| Crystal | Space group | Functional | Energy separation ΔE to the next valence band [eV] |
|---|---|---|---|
| La₄Ti₅Te₃O₂₄ | No. 1 | DFT (r2SCAN) | 1.25 |
| Na₄Ag₂AsP | No. 38 | DFT (r2SCAN) | 0.10 |
| Rb₂Sn(OH)₆ | No. 148 | DFT (r2SCAN) | 0.00 |
| Ce4ThO10 | I4/m | DFT (r2SCAN) | 0.00 |
| CsAcTiS4 | P21/m | r2SCAN+rVV10 | 0.02 |
| MgCdS2 | P3m1 | DFT (r2SCAN) | 0.00 |
| Cs₂Tl₃F₅ | No. 12 | DFT (r2SCAN) | 0.21 |
| SrPbSiO₄ | No. 19 | DFT (r2SCAN) | 0.00 |
| Sr₂O(SO₄) | No. 12 | DFT (r2SCAN) | 0.83 |
| TlTa(AsO4)2 | P-3m1 | DFT (r2SCAN) | 0.16 |
| PbS2 | Pnnm | r2SCAN+rVV10 | 0.87 |
| Li2ErTmS4 | P2/m | DFT (r2SCAN) | 0.03 |
| Na₂Si₂O₅ | No. 33 | DFT (r2SCAN) | 0.00 |
| Cs3CeDy3Se8 | R-3m | r2SCAN+rVV10 | 0.00 |
| Ba₆N₃I₂Cl | No. 164 | r2SCAN+rVV10 | 0.01 |
| Ag3PS3 | C2/c | DFT (r2SCAN) | 0.08 |
| FrMgP | No. 129 | r2SCAN+rVV10 | 0.00 |
| Ce(AsO₄)F | No. 62 | DFT (r2SCAN) | 0.10 |
| Li₄B₉S₉ | No. 2 | DFT (r2SCAN) | 0.16 |
| LaYGa2O6 | Pmc21 | DFT (r2SCAN) | 0.17 |
| CsRb2MgCl5 | Immm | r2SCAN+rVV10 | 0.03 |
| CsH5I2O6F4 | P21/c | DFT (r2SCAN) | 0.00 |
| C₇H₁₃NO₂ | No. 2 | r2SCAN+rVV10 | 0.01 |
| cubic CsCdCl₃ | No. 221 | r2SCAN+rVV10 | 0.00 |
| BaTeO3 | P21/c | r2SCAN+rVV10 | 0.00 |
| Li₄VO₄F | No. 9 | DFT (r2SCAN) | 0.00 |
| MgHgSe₂ | No. 33 | r2SCAN+rVV10 | 0.00 |
| Cu₂ZrBr₆ | No. 148 | r2SCAN+rVV10 | 0.00 |
| CaSnO₃ | No. 148 | DFT (r2SCAN) | 0.00 |
| LiAg₂LaCl₆ | No. 146 | r2SCAN+rVV10 | 0.00 |
| CdTe | I4/m | r2SCAN+rVV10 | 0.33 |
| Cs₂B₂S₃O₁₃ | No. 14 | DFT (r2SCAN) | 0.00 |